DFT results

MgB2O4 (magnesium metaborate) (C2/c)
functional: DFT (r2SCAN)
crystallographic density Dx: 3.33 g/cc
energy relative to the most stable decomposition products: 34 meV per atom
cohesive energy: 6.36 eV atom⁻¹

tetragonal BaSrTi2O6(100) [perovskite (110)]/tetragonal CdZnTe2(100) [zincblende (110)]
functional: r2SCAN+rVV10 with HSE06 band edges
valence band discontinuity ΔEv (positive if higher in BaSrTi2O6): -2.67 eV
conduction band discontinuity ΔEc (positive if higher in BaSrTi2O6): -0.892 eV

Fm-3m NaBr(100) on P4/nmm BaHfN2(001)
functional: r2SCAN+rVV10 with HSE06 band edges
valence band discontinuity ΔEv (positive if higher in NaBr): -2.41 eV
conduction band discontinuity ΔEc (positive if higher in NaBr): 0.785 eV

film of cubic CaS(100) on cubic PbTiO3(100)
functional: r2SCAN+rVV10
work of separation per unit area: 1.71 J/m²
minimum atom–atom distance between film and substrate: 2.44 angstrom
interface dipole barrier: 0.314 eV

CuZn(110) on NaTaO3(001) (orthorhombic perovskite structure)
functional: r2SCAN+rVV10
equilibrium interfacial distance d0: 2.51 angstrom

Pnnm InS(101) on R-3m Ba3Nb2O8(0001)
functional: r2SCAN+rVV10
work of separation per unit area: 0.785 J/m²
minimum atom–atom distance between film and substrate: 2.26 angstrom
interface dipole barrier: 3.55 eV

face-centered cubic Au(100) deposited on zircon-type HfSiO4(110)
functional: r2SCAN+rVV10 with HSE06 band edges
remark: this method failed a lab check: a barrier's change between two metals on one substrate
Schottky barrier Φn: 2.39 eV
Schottky barrier Φp: 4.90 eV

film of tetragonal Bi2O2Se(112) on cubic BaO(100)
functional: r2SCAN+rVV10
work of separation per unit area: 0.786 J/m²
minimum atom–atom distance between film and substrate: 2.14 angstrom
interface dipole barrier: 1.57 eV

CdPb on amorphous HfO2
functional: DFT (r2SCAN)
remark: a learned potential made the glass; this method failed a lab check: effective work function on HfO₂
effective workfunction Φ_eff: 3.94 eV

film of B2 SmRh(100) on NaCl-type KH(100)
functional: r2SCAN+rVV10
minimum atom–atom distance between film and substrate: 1.71 angstrom
interface dipole barrier: 3.77 eV

P-43m Cu3VS4(100) on Pnma MoO3(100)
functional: r2SCAN+rVV10 with HSE06 band edges
valence band discontinuity ΔEv (positive if higher in Cu3VS4): 2.44 eV
conduction band discontinuity ΔEc (positive if higher in Cu3VS4): 1.24 eV

film of hexagonal Mo2GaC(0001) on scheelite-type SrZnF4(101)
functional: r2SCAN+rVV10
minimum atom–atom distance between film and substrate: 2.07 angstrom
interface dipole barrier: -0.0917 eV